Calculated properties

Formula & Symmetry & Method & Result \\
\hline
ZnBaPF & P4/nmm, #129 & r2SCAN+rVV10 & magnetic moment per atom 0.00 μB/atom \\
Mo$_{2}$ScB$_{4}$ & Immm, #71 & DFT-r2SCAN & formation energy -0.71 eV atom⁻¹ \\